Simulation summary

With rev-vdW-DF2, we obtain for Pd₂Au₈Ag in C2/m, no. 12 (remark: doubtful: it includes the strain energy of another functional's geometry) an enthalpy of formation of -0.07 eV atom⁻¹.
With rVV10, we obtain for CaMgAgAu₄ in I-4m2, no. 119 (remark: doubtful: it includes the strain energy of another functional's geometry) an enthalpy of formation of -0.53 eV atom⁻¹.